Calculated properties

Sr2IrRh4Sb3 (space group P-4m2), neutral Ir-on-Sb antisite (4-fold site), 30-atom cell by PBEsol -> electronic density of states near the Fermi level (within about 0.4 eV) 0.773 states/eV per atom
ordered HfS$_{0.5}$Te$_{1.5}$ (space group Pm), P at the Te position (site 2 of 3), substitution level 1/12 by LDA -> electronic density of states near the Fermi level (within about 0.4 eV) 0.235 states/eV per atom
Pt$_{3}$Ni$_{5}$ (space group C2/m), Au at the Ni position (next to 9 Ni and 3 Pt), substitution level 1/15 by HISS -> electronic density of states near the Fermi level (within about 0.4 eV) 0.252 states/eV per atom, spin polarization ratio near the Fermi energy -4.32 %, total magnetic moment per cell 16.36 μ_B, maximum local spin moment 1.304 μ_B
Ti6RuCu5 (space group Cm) by PBEsol -> electronic density of states near the Fermi level (within about 0.4 eV) 0.783 states/eV per atom
MgLa$_{3}$In$_{12}$ (space group P4/mmm) by r2SCAN -> electronic density of states near the Fermi level (within about 0.4 eV) 0.414 states/eV per atom
ZrAuIn (space group P6$_{3}$mc) by PBEsol -> electronic density of states near the Fermi level (within about 0.4 eV) 0.408 states/eV per atom
TiCoGe (space group P31m) by HSE06 -> electronic density of states near the Fermi level (within about 0.4 eV) 0.292 states/eV per atom, spin polarization ratio near the Fermi energy 25.07 %, maximum local spin moment 1.570 μ_B
Sc$_{5}$Ge$_{3}$ (space group P6$_{3}$/mcm), Ti at the Sc position (8-fold site), substitution level 1/20 by HSE06 -> electronic density of states near the Fermi level (within about 0.4 eV) 0.456 states/eV per atom